formula & symmetry & system & theory & remark & result \\
\hline
Ba2SrUO6 & Fm-3m & - & HSE06 hybrid DFT & or more & effective mass m* of electrons along the axis of smallest mass from the HSE06 hybrid functional 50 mₑ; HSE06 electron effective mass along the heaviest direction 50 mₑ \\
tetragonal MgZnSnO$_{4}$ & P4$_{3}$22, tetragonal & carriers: electrons & HSE06 hybrid DFT & - & effective mass m* of electrons along the axis of smallest mass from the HSE06 hybrid functional 0.31 mₑ; HSE06 electron effective mass along the heaviest direction 0.32 mₑ; assured electron density-of-states effective mass (HSE06) 0.30 mₑ; HSE06 conduction-band complexity factor 1; assured electron complexity factor (HSE06) 1; min[E$_{CB2}$(k) − E$_{CB1}$(k)] for k near the CBM (HSE06) 2.43 eV \\
B6P & R-3m & carriers: electrons & HSE06 hybrid DFT & - & effective mass m* of electrons along the axis of smallest mass from the HSE06 hybrid functional 0.25 mₑ; HSE06 electron effective mass along the heaviest direction 0.48 mₑ; assured electron density-of-states effective mass (HSE06) 0.94 mₑ; HSE06 conduction-band complexity factor 4.2; assured electron complexity factor (HSE06) 4.2; min[E$_{CB2}$(k) − E$_{CB1}$(k)] for k near the CBM (HSE06) 1.33 eV \\
orthorhombic AgZnInSe$_{3}$ & C222$_{1}$, orthorhombic & carriers: both & HSE06 hybrid DFT & - & effective mass m* of electrons along the axis of smallest mass from the HSE06 hybrid functional 0.12 mₑ; HSE06 electron effective mass along the heaviest direction 0.12 mₑ; assured electron density-of-states effective mass (HSE06) 0.11 mₑ; HSE06 conduction-band complexity factor 0.9; assured electron complexity factor (HSE06) 0.9; min[E$_{CB2}$(k) − E$_{CB1}$(k)] for k near the CBM (HSE06) 2.14 eV \\
CuGe12Si16P3 & P1 & carriers: electrons & HSE06 hybrid DFT & - & effective mass m* of electrons along the axis of smallest mass from the HSE06 hybrid functional 0.17 mₑ; HSE06 electron effective mass along the heaviest direction 1.29 mₑ; assured electron density-of-states effective mass (HSE06) 0.69 mₑ; HSE06 conduction-band complexity factor 3.3; assured electron complexity factor (HSE06) 2.9; min[E$_{CB2}$(k) − E$_{CB1}$(k)] for k near the CBM (HSE06) 0.20 eV \\
tetragonal RbPrTe$_{4}$ & P4/nbm, tetragonal & carriers: electrons & HSE06 hybrid DFT & without spin-orbit coupling & effective mass m* of electrons along the axis of smallest mass from the HSE06 hybrid functional 0.34 mₑ; HSE06 electron effective mass along the heaviest direction 4.26 mₑ; assured electron density-of-states effective mass (HSE06) 2.05 mₑ; HSE06 conduction-band complexity factor 8.7; assured electron complexity factor (HSE06) 8.7; min[E$_{CB2}$(k) − E$_{CB1}$(k)] for k near the CBM (HSE06) 0.25 eV \\